With r²SCAN, we obtain for Ni substituting for Sc at the Σ3 (112)[1-10] symmetric tilt grain boundary in L12 Al3Sc (0.61 solute atoms per nm²) a nearest-neighbour Ni–Al spacing (minimum) of 2.44 Å and an expansion normal to the boundary relative to the clean boundary of -0.08 Å.